Simulation summary

Within r²SCAN, CsAu3Te2 in P-3m1 is found to have a D_calc of 7.566 g/cc, an average nearest-neighbor distance of 2.842 Å, an a-axis lattice constant of 6.764 Å, a unit-cell parameter c of 5.423 Å and a mean Te-site bond distance (CN = 3) of 2.604 Å.
Within GGA-PBEsol, TiRuCN in P3m1, no. 156 (fixed TiHfCN cell) is found to have an average nearest-neighbor distance of 1.963 Å and a mean Ru-site bond distance (CN = 6) of 2.320 Å.